DFT results

| Compound | Space group | System | Theory | Remark | net spin within the atom's Voronoi cell [electrons] |
|---|---|---|---|---|---|
| 4H-SiC | - | Mo substitutional on Si (Mo_Si), 4H polytype, charge 0, spin 1, on the quasi-cubic site of Si, about C3v symmetry, nucleus: Si with 4 C at 1.87 to 1.90 Å, 3.04 Å from the atom with the most spin, mean of 3 alike | PBEsol on HSE06 geometries | - | 0.021 |
| monoclinic HfO2 | P21/c | Sr on Hf's site, charge -1, spin 1/2, about C1 symmetry, nucleus: Hf with 7 O at 1.97 to 2.30 Å, 2.09 Å from the atom with the most spin | r2SCAN on HSE06 geometries | this charge is never the stable one | -0.011 |